[r2SCAN+rVV10] individual Al ad-atom on Al(111) whose topmost layer has one in four atoms replaced by Zn (remark: the added element's arrangement is assumed): closest Al separation at the diffusion saddle point (lowest-barrier hop) = 2.59 angstrom, vertical distance above the clean surface's outermost atom at the saddle of the minimum-barrier hop = 2.00 angstrom, absolute Hirshfeld spin moment of the adatom at the saddle point of the easiest hop = 0.00 μB